DFT results

1. WMoS4 [P-6m2, No. 187], -3% uniaxial deformation along [11-20], cell otherwise fixed: PET-OMAD-S+D3(BJ) (machine-learned potential) energy relative to the unstrained cell 12.29 meV/atom, uniaxial stress, positive in tension -8.319 GPa
2. ZrSn2 [Fddd, No. 70]: OFR2 formation energy -0.46 eV per atom
3. TiMnSn2O8 [Immm]: MS-B86bl electron effective mass 0.42 electron masses
4. Rb2ScInIBr5 [P1, No. 1]: DFT-PBEsol (remark: doubtful) electron effective mass 0.99 electron masses
5. Hf2TiGeO8 [C222, No. 21], with the lattice vectors of Hf2SnGeO8: DFT-r2SCAN mean distance to the nearest neighbour 1.971 Å, mean distance from the Ti site to its 6 nearest neighbours 1.999 Å
6. Hf2TiSe3Te3 [P3m1, No. 156], under 2 GPa: DFT-r2SCAN density of states within about 0.2 eV of the Fermi level 0.235 states/eV per atom
7. Na3WO3F3 [R3, No. 146]: Hartree-Fock bulk modulus 48 GPa
8. Ba3BeN2O [P4/mmm, No. 123]: PBE0+SOC calculated smallest direct gap 2.086 eV
9. KLiZnSe2 [I-4m2, No. 119]: DFT-PBEsol (remark: without LO-TO splitting) highest zone-center phonon 380 cm⁻¹
10. NbIr2Cu [P4/mmm, No. 123]: PET-OMat-S (machine-learned potential) volume 14.7 Å³ per atom
11. MgGaP [P4/nmm]: DFT (LDA) density of states within about 0.4 eV of the Fermi level 0.317 states/eV per atom
12. La2TiNbGe2 [P-4m2, No. 115]: MACE-MPA-0 (machine-learned potential) (remark: without LO-TO splitting) highest zone-center phonon 197 cm⁻¹